Calculations on CoPtCuAl6 (P4mm) with HSE (remark: doubtful: it includes the strain energy of another functional's geometry) yield an energy of formation of -0.4 eV/atom.
With GAM, we obtain for orthorhombic MoNbSe₄ (#51) a density of states within about 0.4 eV of the Fermi level of 0.566 states/eV per atom.
Calculations on monoclinic As₈SiSn₃Zn₄ (#5) with PET-OMAD-S (machine-learned potential) yield a shear modulus (Hill average) of 29.12 GPa, a Young's modulus (Hill average) of 75.02 GPa, a Poisson's ratio (Hill average) of 0.288, a longitudinal speed of sound in a polycrystal of 4.275 km/s, a transverse speed of sound in a polycrystal of 2.332 km/s and an elastic Debye temperature of 267.9 K.
With HSE, we obtain for trigonal Be₄Cd₂Se₃Te₃ (#156) a calculated smallest direct gap of 1.265 eV.
Calculations on Mg2Cd2SSe2Te (Amm2) with optB86b-vdW (remark: doubtful: it includes the strain energy of another functional's geometry) yield an energy of formation of -0.9 eV/atom.
Calculations on Mo2SSeTe2 (R3m) with r²SCAN yield a hole mass (harmonic mean over directions) of 1.063 m_e.
Calculations on trigonal Eu₂O₂Se (#164) (keeping the Eu₂O₂S lattice) with GGA-PBEsol yield a net moment of 2.4 μB/atom.
With vdW-DF-C09, we obtain for cubic CdHgSe₂ (#227) a density of states within about 0.4 eV of the Fermi level of 0.382 states/eV per atom.
With SevenNet-l3i5 (machine-learned potential), we obtain for BaPdSe2O6 (C2/c) an energy of formation of -1.3 eV/atom.
Calculations on tetragonal InPt₂U (#139) (+3% equibiaxial strain in (001)) with rev-vdW-DF2 yield a density of states within about 0.4 eV of the Fermi level of 1.627 states/eV per atom and a largest spin moment on one atom of 1.612 μB.
Calculations on monoclinic In₄O₈Si (#12) (under an applied pressure of 4 GPa) with GGA-PBEsol (remark: doubtful) yield a hole mass (harmonic mean over directions) of 3.550 m_e.
With GGA-PBEsol, we obtain for rhombohedral Fe₃Sn₂ (#166) (+3% (0001) biaxial strain, out-of-plane dimension fixed) a mean distance to the nearest neighbour of 2.596 Å, a shortest distance from Fe to its first shell of neighbours of 2.523 Å and a longest distance from Fe to its first shell of neighbours of 2.882 Å.
With DFT-LDA, we obtain for tetragonal Mg₂S₄Sn (#121) (+3.6% (100) biaxial strain, out-of-plane dimension fixed) an energy relative to the unstrained cell of 12.41 meV/atom and a mean in-plane stress, positive in tension of 2.146 GPa.
With HSE, we obtain for trigonal BiCuInNi₃ (#156) a calculated band gap of 0.0 eV.
Calculations on BaCrSe3 (Pm-3m) with GGA-PBEsol (remark: not the ground state) yield a calculated band gap of 0.0 eV.
Calculations on tetragonal Co₄P₃Sr (#123) (keeping the SrRh₄P₃ lattice) with HSE yield a calculated band gap of 0.0 eV.